DFT results

When C8H10CuNS (R3) is calculated with r²SCAN+rVV10, the hole effective mass along the c axis is 3.5 m_e.
We ran r²SCAN+rVV10 on Cs2LiCl3 (Cmcm) and found that its hole effective mass along the c axis is 1.5 m_e, its m_h* along a is 6.7 m_e and its hole mass along the b-axis is 27 m_e.
We ran r²SCAN+rVV10 on C24H34O2S2 (P-1) and found that its hole effective mass at 4° from the a axis is 4.6 m_e and its hole mass 10° off the (010) normal is 21 m_e.
We ran DFT (r2SCAN) on ZrMo6S8 (R-3) and found that its ab-plane hole mass is 2.1 m_e and its hole effective mass along the c axis is 0.38 m_e.
When titanium(IV) sulfide (R-3m) is calculated with r²SCAN+rVV10, the ab-plane hole mass is 0.18 m_e and the hole effective mass along the c axis is 5.0 m_e.
We ran r²SCAN+rVV10 on C5H9N2O4P (P21) and found that its hole mass along the b-axis is 2.4 m_e.
When C11H14Cl3NO3 (P21) is calculated with r²SCAN+rVV10, the m_h* (13° from c*) is 9.4 m_e, the hole effective mass at 13° from the a axis is 21 m_e and the hole mass along the b-axis is 21 m_e.
When Na2CrVSe4 (P2/m) is calculated with DFT (r2SCAN), the hole mass along the b-axis is 1.6 m_e, the hole effective mass at 6° from the a axis is 1.7 m_e and the m_h* (6° from c*) is 3.5 m_e.
We ran DFT (r2SCAN) on RbBeInF6 (P21/m) and found that its hole mass along the b-axis is 7.6 m_e, its hole eff. mass (8° from c) is 16 m_e and its hole effective mass at 8 degrees from the direction perpendicular to the bc plane is 47 m_e.
We ran r²SCAN+U on CoMnO4 (C2/c) and found that its m_h* (10° from c*) is 2.3 m_e, its hole mass along the b-axis is 10 m_e and its hole effective mass at 10° from the a axis is 11 m_e.
We ran r²SCAN+U+rVV10 on NiMn5Br12 (C2/m) and found that its hole mass along the b-axis is 1.6 m_e and its m_h* along a is 1.6 m_e.
When KScS4 (P4/nbm) is calculated with DFT (r2SCAN), the ab-plane hole mass is 0.30 m_e.
We ran r²SCAN+rVV10 on Li2ThSnSe4 (P2/m) and found that its m_h* (3° from c*) is 0.36 m_e, its hole mass along the b-axis is 0.58 m_e and its hole effective mass at 3° from the a axis is 1.4 m_e.
When LiHfO(PO4) (C2/c) is calculated with DFT (r2SCAN), the hole effective mass along the c axis is 0.28 m_e.
We ran DFT (r2SCAN) on ZnGeF6 (R-3) and found that its ab-plane hole mass is 8.2 m_e and its hole effective mass along the c axis is 5.4 m_e.
When La2WN4 (Fddd) is calculated with DFT (r2SCAN), the hole mass along the b-axis is 1.2 m_e, the m_h* along a is 1.8 m_e and the hole effective mass along the c axis is 2.1 m_e.
When LiCuSn2Cl6 (R3) is calculated with r²SCAN+rVV10, the ab-plane hole mass is 7.3 m_e.
We ran r²SCAN+U on K2NiZr2F12·6H2O (P21/c) and found that its m_h* along a is 5.8 m_e.
When TlAgV2O6 (C2/c) is calculated with DFT (r2SCAN), the hole effective mass at 4 degrees from the direction perpendicular to the bc plane is 10 m_e, the hole mass along the b-axis is 15 m_e and the hole eff. mass (4° from c) is 19 m_e.
When NaIn(SeO3)2 (Pnma) is calculated with DFT (r2SCAN), the m_h* along a is 1.5 m_e, the hole effective mass along the c axis is 8.5 m_e and the hole mass along the b-axis is 18 m_e.
When Rb3TcF8 (P63mc) is calculated with DFT (r2SCAN), the ab-plane hole mass is 46 m_e.
When ordered inverse spinel magnesium orthotitanate is calculated with DFT (r2SCAN), the ab-plane hole mass is 4.9 m_e and the hole effective mass along the c axis is 4.7 m_e.
When potassium aluminum molybdate (P-3m1) is calculated with DFT (r2SCAN), the ab-plane hole mass is 2.0 m_e.
When Rb4Tb3NpS8 (R-3m) is calculated with r²SCAN+rVV10, the ab-plane hole mass is 1.4 m_e and the hole effective mass along the c axis is 26 m_e.